DFT results

- a Si vacancy near the interface of nitrided SiO2 on the polar faces of 4H-SiC, 3.8 Å into the 4H-SiC from interface 2, the C face, (000-1), of 4H-SiC against nitrided SiO2, at a site bonded to 4 C, Fermi level at the VBM of 4H-SiC, against Si: HSE (remark: one site in one model; the defect moves or rebonds away from this site; not checked against measurements) formation energy (charge 0) 7.40 eV
- N* on Si-terminated NbSi2(10-12) pre-covered with 2.0 N nm⁻², supercell area of 1.53 nm²: RPBE//rev-vdW-DF2 (remark: the same calculation in rev-vdW-DF2 missed its lab check on clean surfaces; the surface itself rearranges; the search may have missed a lower arrangement of the layer) formation energy (against NH3(g) and H2(g)) 0.09 eV, change in adsorption energy from the clean surface (positive if weaker) 0.03 eV
- Co(CH3NC(CH3)NCH2)(Me-amd) adsorbed on Co/Si-terminated CoSi2(110), Me-amd: N,N'-dimethylacetamidinate: r²SCAN+rVV10//rev-vdW-DF2 (remark: the same calculation in rev-vdW-DF2 missed its lab check) formation energy (against Co(s), CH4(g), NH3(g) and H2(g)) 8.03 eV
- C-for-Si substitution near the Si4O5N2/Si(001) interface, 1.5 Å into the amorphous Si4O5N2 from interface 2, at a site bonded to 1 N + 3 O, Fermi level at the VBM of Si, against graphite and Si: HSE (remark: one site in one model; not checked against measurements) formation energy (charge 0) 6.43 eV
- fluorine incorporated in place of oxygen in an amorphous Ga-Zn-O network (Ga-to-Zn ratio of 1 to 2), averaged across sites, EF at the CBM, relative to half the F2 and half the O2 energies: HSE06 (relaxed in HSE06) (remark: a learned potential made the glass; not checked against measurements; some of its traps are shallow in r2SCAN, and may ionise in a larger cell) formation energy (charge -1) 0.23 eV
- CH3C(CH)CH3 on the Mo/Si-terminated (110) surface of tetragonal MoSi2: RPBE//rev-vdW-DF2 (remark: the same calculation in rev-vdW-DF2 missed its lab check) formation energy (against CH4(g) and H2(g)) 4.16 eV
- Ga_As near the HfO2/GaAs(110) interface, 3.1 Å into the GaAs from interface 1, the upper (110) face of GaAs against HfO2, at a site bonded to 4 Ga, Fermi level at the VBM of GaAs, against α-Ga and grey As: HISS (remark: one site in one model; a hybrid's energy for a metal is a doubtful reference; not checked against measurements) formation energy (charge +1) 2.07 eV, formation energy (charge 0) 2.32 eV, formation energy (charge -1) 3.36 eV, formation energy (charge -2) 4.11 eV
- CHOH adsorbed on the Ru(10-15) surface with 1.8 preadsorbed Cp ligands per nm², supercell area of 1.69 nm²: RPBE//rev-vdW-DF2 (remark: the same calculation in rev-vdW-DF2 missed its lab check on clean surfaces) formation energy (against CH4(g), H2O(g) and H2(g)) 1.48 eV
- surface-bound CHCHNH on aluminum-terminated NiAl(100): rev-vdW-DF2 (remark: this method missed its lab check) formation energy (against CH4(g), NH3(g) and H2(g)) 0.64 eV
- Al vacancy near the pseudomorphic Al0.5Ga0.5N/GaN(0001) interface, 4.1 Å into the Al0.5Ga0.5N from interface 1, the Ga face, (0001), of GaN against Al0.5Ga0.5N, at a site bonded to 4 N, Fermi level at the VBM of GaN, against fcc Al: HSE (remark: one site in one model; a hybrid's energy for a metal is a doubtful reference; not checked against measurements) formation energy (charge 0) 9.67 eV, formation energy (charge -1) 11.07 eV, formation energy (charge -2) 12.88 eV, formation energy (charge -3) 14.96 eV
- Al(N(CH3)2)2* on Al/Ru-terminated RuAl(110): RPBE//rev-vdW-DF2 (remark: the same calculation in rev-vdW-DF2 missed its lab check) formation energy (against Al(s), CH4(g), NH3(g) and H2(g)) 3.55 eV
- V_Si near the Si2N2O/Si(001) interface, in Si, 3.5 Å from interface 2, site coordinated by 4 Si, EF at the Si VBM, chemical potential referenced to Si: r²SCAN (remark: one site in one model; includes a wider rearrangement of the stack; not checked against measurements) formation energy (charge -2) 3.79 eV
- atomic O adsorbed on Ru/Si-terminated CsCl-type RuSi(110) precovered with 6.2 CO per nm², supercell area of 0.97 nm²: RPBE//rev-vdW-DF2 (remark: the same calculation in rev-vdW-DF2 missed its lab check on clean surfaces) formation energy (against H2O(g) and H2(g)) 0.03 eV, change in adsorption energy from the clean surface (positive if weaker) -0.24 eV
- AlCl2 adsorbate on D0₂₃-type ZrAl3(110), Al termination: optB88-vdW//rev-vdW-DF2 (remark: the same calculation in rev-vdW-DF2 missed its lab check) formation energy (against Al(s), HCl(g) and H2(g)) -3.57 eV
- O interstitial near the m-HfO2(001)/a-SiO2 interface, 0.1 Å into the monoclinic HfO2 from interface 1, bonded to 1 O at charge +2, bonded to 2 Si at charge -2, Fermi level at the VBM of monoclinic HfO2, against O2 molecules: HISS (remark: one site in one model; includes a wider rearrangement of the stack; the defect moves or rebonds away from this site; not converged with the cell's size; not checked against measurements) formation energy (charge 0) 1.11 eV
- F_i in a-Ga-Zn-O (Ga:Zn = 2:1), site where it relaxes to a fluoride ion in charge state -1, d(F–Zn) = 2.01, 2.20 Å, d(F–Ga) = 2.07 Å, EF = E_CBM, μ_F = ½E(F2): HSE06 (relaxed in HSE06) (remark: a learned potential made the glass; not checked against measurements; one site in one model; includes a lasting rearrangement of the glass) formation energy (charge -1) -3.54 eV
- Mo(N(CH3)2) adsorbed on Si-terminated Mo3Si(110) precovered with 14.8 Si per nm², supercell area of 1.35 nm²: r²SCAN+rVV10//rev-vdW-DF2 (remark: the same calculation in rev-vdW-DF2 missed its lab check on clean surfaces; the layer has a lower arrangement that the search missed) formation energy (against Mo(s), CH4(g), NH3(g) and H2(g)) 1.10 eV, change in adsorption energy from the clean surface (positive if weaker) -0.86 eV
- Ga replacing As near the interface between an Al2O3 overlayer and cation-terminated In0.5Ga0.5As(001), 5.0 Å into the In0.5Ga0.5As from interface 1, the upper cation-terminated (001) face of In0.5Ga0.5As against Al2O3, at a site bonded to 2 Ga + 2 In, Fermi level at the VBM of In0.5Ga0.5As, against α-Ga and grey As: HSE (remark: one site in one model; a hybrid's energy for a metal is a doubtful reference; not checked against measurements) formation energy (charge 0) 2.20 eV, formation energy (charge -1) 2.63 eV, formation energy (charge -2) 3.39 eV
- atomic H on Co–Si-terminated CoSi(100) in the presence of 3.4 adsorbed CO per nm², supercell area of 1.17 nm²: RPBE//rev-vdW-DF2 (remark: the same calculation in rev-vdW-DF2 missed its lab check on clean surfaces) formation energy (against H2(g)) -0.10 eV, change in adsorption energy from the clean surface (positive if weaker) 0.02 eV
- N on O's site near the interface of SiO2 on the polar faces of Al0.25Ga0.75N, 5.5 Å into the amorphous SiO2 from interface 2, the N face, (000-1), of Al0.25Ga0.75N against SiO2, at a site bonded to 2 Si, Fermi level at the VBM of Al0.25Ga0.75N, against N2 molecules and O2 molecules: HSE (remark: one site in one model; not converged with the cell's size; an unsure charge correction; not checked against measurements) formation energy (charge +3) 1.30 eV
- TiI/Al-terminated Al3Ti(110) with an C precoverage of 10.7 nm⁻², supercell area of 1.4 nm²: optB88-vdW//rev-vdW-DF2 (remark: the same calculation in rev-vdW-DF2 missed its lab check on clean surfaces; the surface itself rearranges; the layer has a lower arrangement that the search missed; may include a further rebuilding of the surface) formation energy (against Ti(s), HI(g) and H2(g)) -3.95 eV
- CH2OH on Mo(321) with 9.0 preadsorbed CO per nm², supercell area of 1.11 nm²: RPBE//rev-vdW-DF2 (remark: the same calculation in rev-vdW-DF2 missed its lab check on clean surfaces; the layer rearranges into a higher form than its reference, and a lower one may exist; the layer has a lower arrangement that the search missed; the search may have missed a lower arrangement of the layer) formation energy (against CH4(g), H2O(g) and H2(g)) 1.98 eV, change in adsorption energy from the clean surface (positive if weaker) 1.00 eV
- interstitial O in amorphous In-Ga-Zn oxide (In:Ga:Zn = 3:1:1), at a site where it rests at charge 0 as a peroxide ion, with O bonded to Zn at 1.99 Å, In at 2.18 Å, and O bonded to In at 2.15 Å, In at 2.24 Å, In at 2.64 Å, Fermi level at the conduction band minimum, against ½O2: HSE (remark: a learned potential made the glass; not checked against measurements, and a related check on crystals missed; a single hole may be bound too weakly; one site in one model) formation energy (charge -1) 0.67 eV
- CHC adsorbed on C-precovered Ir(111) with 3.9 C atoms per nm², supercell area of 1.03 nm²: rev-vdW-DF2 (remark: this method missed its lab check on clean surfaces; the layer rearranges into a higher form than its reference, and a lower one may exist; the search may have missed a lower arrangement of the layer) formation energy (against CH4(g) and H2(g)) 3.20 eV, change in adsorption energy from the clean surface (positive if weaker) 0.69 eV
- O vacancy near the interface of SiO2 on Si0.25Ge0.75(001) at its own lattice constant, 1.5 Å inside amorphous SiO2 from interface 1, site coordinated by 2 Si, Fermi level at the valence band maximum of Si0.25Ge0.75, relative to O2 molecules: HSE (remark: one site in one model; not checked against measurements) formation energy (charge +1) 6.49 eV, formation energy (charge 0) 4.56 eV
- O-site N near the a-SiO2/a-InGaZnO4 interface, 1.3 Å into the amorphous SiO2 from interface 1, at a site bonded to 2 Si + 1 Zn, Fermi level at the VBM of amorphous InGaZnO4, against N2 molecules and O2 molecules: HSE (remark: one site in one model; not checked against measurements) formation energy (charge +1) 4.10 eV, formation energy (charge 0) 5.07 eV, formation energy (charge -1) 6.98 eV
- SiH3SiHSiH3/Si-terminated NiSi2(111) with an Cl precoverage of 8.7 nm⁻², supercell area of 1.15 nm²: RPBE//rev-vdW-DF2 (remark: the same calculation in rev-vdW-DF2 missed its lab check on clean surfaces; the surface itself rearranges) formation energy (against SiH4(g) and H2(g)) 2.12 eV, change in adsorption energy from the clean surface (positive if weaker) 2.14 eV
- SiH3SiH2SiH2 adsorbed on silicon-terminated IrSi(011) (lattice axes b < a < c) with a precoverage of 8.9 Cl per nm², supercell area of 1.57 nm²: optB88-vdW//rev-vdW-DF2 (remark: the same calculation in rev-vdW-DF2 missed its lab check on clean surfaces) formation energy (against SiH4(g) and H2(g)) -0.84 eV
- HCOO on Me-amd-precovered Rh(111) (2.5 Me-amd/nm²), 1.57 nm² cell, Me-amd: N,N'-dimethylacetamidinate: rev-vdW-DF2 (remark: this method missed its lab check on clean surfaces) formation energy (against H2O(g), CH4(g) and H2(g)) 1.02 eV
- near-interface N vacancy in Al2SiO5/GaN(0001), 1.5 Å into the GaN from interface 1, the Ga face, (0001), of GaN against Al2SiO5, at a site bonded to 4 Ga, Fermi level at the VBM of GaN, against N2 molecules: r²SCAN (remark: one site in one model; the defect moves or rebonds away from this site; not checked against measurements) formation energy (charge +1) 1.29 eV
- Si vacancy near the interface of pseudomorphic Si0.5Ge0.5 on Si(001), distance 2.1 Å into Si0.5Ge0.5 from interface 1, 1 Ge + 3 Si coordinated site, EF at VBM of Si0.5Ge0.5, elemental Si reference: HSE (remark: one site in one model; not checked against measurements) formation energy (charge 0) 3.27 eV, formation energy (charge -1) 3.62 eV, formation energy (charge -2) 4.28 eV
- CH2CHCH adsorbed on Al/Cu-terminated η2-CuAl(001) (axes b < c < a): RPBE//rev-vdW-DF2 (remark: the same calculation in rev-vdW-DF2 missed its lab check) formation energy (against CH4(g) and H2(g)) 3.52 eV